oxidation of the Ge–H bond in the Ge cluster model Ge(GeH3)2F-H by H2O2 in aqueous solution, 3 further explicit waters, etchant at 1 mol/L, multistep oxidation
functional: ωB97M-V/C-PCM//B3LYP-D4
remark: this method missed its lab check; the change with temperature is unreliable; probably too high, as this functional overestimates saddles with a long O-O bond; ωB97M-V's barriers for Ge and SiGe are far above those from measured etch rates
base-10 logarithm of the per-bond Eyring rate in s⁻¹ at 80 °C and an etchant concentration of 1 mol L⁻¹: -11.3

the aqueous cleavage of the Si-N bond of Si(NH2)3-NHSiH3 (a cluster model of silicon nitride) by HO2⁻ (keeping its O-O bond), 3 further explicit waters, etchant at 1 mol/L, associative path
functional: r²SCAN-D4/SMD//B3LYP-D4
remark: this method missed its lab check; the change with temperature is unreliable; ωB97M-V's Si-N barriers are far below those from measured etch rates
base-10 logarithm of the per-bond Eyring rate in s⁻¹ at 80 °C and an etchant concentration of 1 mol L⁻¹: 4.1

the aqueous cleavage of the Si-O bond of Si(CH3)3-OSi(OH)3 (a cluster model of a silylated oxide or low-k film) by water (helped by NH4⁺), 3 further explicit waters, etchant at 1 mol/L, direct path with no adduct
functional: ωB97M-V/C-PCM//B3LYP-D4
remark: this method missed its lab check; the change with temperature is unreliable
base-10 logarithm of the per-bond Eyring rate in s⁻¹ at 80 °C and an etchant concentration of 1 mol L⁻¹: -9.1

oxidation of the Si-Si bond in the silicon cluster model Si(SiH3)F2-SiH3 by H2SO5 in aqueous solution, 3 further explicit waters, etchant at 1 mol/L, its parts already together, multistep oxidation
functional: PBE0-D3(BJ)/SMD//B3LYP-D4
remark: this method missed its lab check; the change with temperature is unreliable
common logarithm of the transition-state theory (TST) rate per bond per second with 1 molar pre-associated etchant at 80 °C: 1.2
common logarithm of the transition-state theory (TST) rate per bond per second with 1 molar pre-associated etchant at 130 °C: 1.4